Computed values

r2SCAN run on Nb1 W1, (010) slab, thickness ≈ 11 Å, indexed as {100} in the underlying cubic cell, Mo substituted for the outermost W finished: DOS within ~0.2 eV of EF = 0.781 states/eV per atom
r2SCAN run on Ag5 Mg4 Zn1, (110) slab, thickness ≈ 9 Å, Cd substituted for the outermost Mg (remark: doubtful) finished: DOS within ~0.2 eV of EF = 0.274 states/eV per atom
PBEsol run on Au2 Cu1 Ga1 Sc4 (R-3m), (11-20) slab, thickness t = 11.7 Å finished: DOS within ~0.2 eV of EF = 0.851 states/eV per atom
HSE06 run on Au1 Ni1 Sb1 Sn1, (11-20) slab, slab thickness of about 10 Å, indexed in the ordered cell, Sn atoms nearest the surface replaced with Ge finished: DOS within ~0.2 eV of EF = 0.404 states/eV per atom